We ran PBEsol on Ba4CaSe5 (R-3m) (+1.12% shear strain between [0001] and [1-100]) and found that its avg. NN distance rNN is 3.173 Å, its minimum first-shell distance around Se is 3.030 Å and its first-shell Se bond distance (max.) is 3.260 Å.

When PtZnF6 (R-3, #148) (using the PtHgF6 cell parameters) is calculated with r²SCAN, the avg. NN distance rNN is 1.973 Å and the average Zn-site bond length (6 nearest neighbors) is 2.059 Å.

We ran r²SCAN on MgBeZnSe3 (P3m1, #156) ([1-100]–[0001] shear strain: +3.6%) and found that its avg. NN distance rNN is 2.363 Å, its minimum first-shell distance around Mg is 2.496 Å and its first-shell Mg bond distance (max.) is 2.563 Å.

When Hf2Mn3Ga (R-3m, #166) ((0001) in-plane biaxial strain of +1%, no out-of-plane cell relaxation) is calculated with r²SCAN, the avg. NN distance rNN is 2.612 Å, the minimum first-shell distance around Hf is 2.879 Å and the first-shell Hf bond distance (max.) is 3.082 Å.

When Heusler MnCo2Si (Fm-3m) (+1% biaxial strain in the (001) plane, other dimensions held) is calculated with r²SCAN, the avg. NN distance rNN is 2.434 Å, the minimum first-shell distance around Mn is 2.434 Å and the first-shell Mn bond distance (max.) is 2.434 Å.

When Al6P3AsSb2 (P3m1, #156) (using the Ga6P3AsSb2 cell parameters) is calculated with r²SCAN, the avg. NN distance rNN is 2.426 Å and the average Al-site bond length (4 nearest neighbors) is 2.481 Å.

When CsZn2 (Imma, #74) (using the CsHg2 cell parameters) is calculated with r²SCAN, the avg. NN distance rNN is 2.963 Å and the average Zn-site bond length (4 nearest neighbors) is 3.076 Å.

When Ga4N3P (Pm, #6) (using the Al4N3P cell parameters) is calculated with r²SCAN, the avg. NN distance rNN is 1.956 Å and the average distance from the Ga site to its first coordination shell is 1.956 Å.

When WPt2 (I4/mmm, #139) (using the TaPt2 cell parameters) is calculated with r²SCAN, the avg. NN distance rNN is 2.770 Å and the average W-site bond length (10 nearest neighbors) is 2.782 Å.

We ran HSE06 on SnZrSi2O7 (C2, #5) (using the SnZrGe2O7 cell parameters) and found that its avg. NN distance rNN is 1.751 Å and its average Si-site bond length (4 nearest neighbors) is 1.655 Å.

When CdInAlSe3Te (P1, #1) (+3.6% strain along the [100] axis, no transverse cell relaxation) is calculated with r²SCAN, the avg. NN distance rNN is 2.519 Å, the minimum first-shell distance around Al is 2.416 Å and the first-shell Al bond distance (max.) is 2.644 Å.

We ran r²SCAN on Sc2ZrN3 (Immm) (-1.5% uniaxial strain along [010], other dimensions held) and found that its avg. NN distance rNN is 2.224 Å, its minimum first-shell distance around N is 2.224 Å and its first-shell N bond distance (max.) is 2.274 Å.

We ran r²SCAN on BaMg2Ge2 (I4/mmm, #139) (using the BaMg2Au2 cell parameters) and found that its avg. NN distance rNN is 2.931 Å and its average Ge-site bond length (5 nearest neighbors) is 2.830 Å.

When K2Na2GeO4 (C2/m, #12) (using the K2Na2SnO4 cell parameters) is calculated with r²SCAN, the avg. NN distance rNN is 2.152 Å and the average Ge-site bond length (6 nearest neighbors) is 2.072 Å.

When Ti2N (P-3m1, #164) ([11-20]–[1-100] shear strain: +2.4%) is calculated with r²SCAN, the avg. NN distance rNN is 2.068 Å, the minimum first-shell distance around N is 2.068 Å and the first-shell N bond distance (max.) is 2.112 Å.

When GaAl3PAs3 (Cm, #8) (using the GaAl3PSb3 cell parameters) is calculated with r²SCAN, the avg. NN distance rNN is 2.568 Å and the average As-site bond length (4 nearest neighbors) is 2.610 Å.